Simulation summary

Q: What does SevenNet-l3i5 (machine-learned potential) give for ScV2Ga4 [I4/mmm]?
A: The volume is 15.7 Å³ per atom.

Measurements on Si3N4 (c (cubic), Fd-3m) at ambient pressure find a band gap of 4.8 eV.
Task: estimate the PBEsol result for β-Si<sub>3</sub>N<sub>4</sub> (at 3 gigapascals).
Answer: calculated smallest direct gap 4.435 eV

Q: What does r2SCAN give for Zr<sub>2</sub>Si<sub>2</sub>TeSe [P4mm] (biaxially strained by -1% in the (110) plane)?
A: The density of states within about 0.2 eV of the Fermi level is 0.123 states/eV per atom, the energy relative to the unstrained cell is 2.059 meV/atom and the mean in-plane stress, positive in tension is -1.654 GPa.

Q: What does r2SCAN give for Bi<sub>2</sub>O<sub>2</sub>ClI [P4mm]?
A: The lowest optical phonon at the zone centre (negative if imaginary) is 45.76 cm⁻¹, the mean lattice thermal conductivity at 300 K is 2.034 W/(m K), the lattice thermal conductivity across the c axis at 300 K is 2.866 W/(m K), the lattice thermal conductivity along the c axis at 300 K is 0.370 W/(m K) and the mean lattice thermal conductivity at 300 K with a single isotope of each element is 2.037 W/(m K).

Task: estimate the r2SCANh+SOC result for LiSeAsS [Pm].
Answer: calculated smallest direct gap 0.620 eV

Q: What does PBEsol give for BaB<sub>2</sub>SiO<sub>6</sub> [R-3]?
A: The lowest optical phonon at the zone centre (negative if imaginary) is 113.1 cm⁻¹, the mean electronic relative permittivity is 3.207, the mean lattice thermal conductivity at 300 K is 7.110 W/(m K), the lattice thermal conductivity across the c axis at 300 K is 9.104 W/(m K), the lattice thermal conductivity along the c axis at 300 K is 3.123 W/(m K) and the mean lattice thermal conductivity at 300 K with a single isotope of each element is 7.173 W/(m K).

Task: estimate the PBEsol result for magnesium tantalum antimonide (MgTaSb) [P4/nmm] (remark: without LO-TO splitting).
Answer: highest zone-center phonon frequency 253 cm⁻¹

Q: What does mBEEF give for SiSSe [Cc]?
A: The volume is 25.3 Å³ per atom.